Simulation summary

crystal  system  functional  remark  result
HF₂⁻ attack on a Ge(SiH₃)₃-OH cluster representing SiGe with Ge–O bond rupture in aqueous medium  plus 3 explicit H2O, etchant conc. 1 M, proceeding associatively  LC-ωPBE-D3(BJ)/SMD//B3LYP-D4  this method missed its lab check  free energy of activation ΔG_act (25 °C, max. rise from reactants or any prior minimum) 47.2 kJ/mol; common logarithm of the transition-state theory (TST) rate per bond per second in 1 molar etchant at 25 °C 4.5
H₃PO₄-mediated Si–O bond scission in the SiO₂ model cluster SiF₃-OSiH₃ in water  1 more explicit water molecule(s), etchant 1 M, non-lowest associative channel  r2SCAN-D4/SMD//B3LYP-D4  this method missed its lab check  free energy of activation ΔG_act (25 °C, max. rise from reactants or any prior minimum) 54.2 kJ/mol
aqueous-phase reaction Al(OH)₂(H₂O)-NHAl(OH)₂(H₂O) + H₂O₂ breaking the Al-N bond but not the O-O bond of H₂O₂ (cluster model of AlN)  microsolvated by 3 extra waters, 1 mol/L etchant, metal binds the entering ligand first  ωB97M-V/C-PCM//B3LYP-D4  this method missed its lab check; the metal has fewer neighbors than in many solids, so may react far more easily than its film; the metal may hold too few waters; ωB97M-V's barriers on metals are below measured ones; forms with a further bridge, which can be much lower, were left out  free energy of activation ΔG_act (25 °C, max. rise from reactants or any prior minimum) 63.0 kJ/mol; common logarithm of the transition-state theory (TST) rate per bond per second in 1 molar etchant at 25 °C 1.8
the aqueous cleavage of the Si-N bond of SiF3-N(SiH3)2 (a cluster model of silicon nitride) by H3PO4  4 further explicit waters, etchant at 1 mol/L, associative path  ωB97M-V/SMD//B3LYP-D4  this method missed its lab check; ωB97M-V's Si-N barriers are far below those from measured etch rates  free energy of activation ΔG_act (25 °C, max. rise from reactants or any prior minimum) 35.3 kJ/mol; common logarithm of the transition-state theory (TST) rate per bond per second in 1 molar etchant at 25 °C 6.6; decimal logarithm of the second-order Eyring rate coefficient per bond in dm³ mol⁻¹ s⁻¹ at 25 °C and infinite dilution 6.6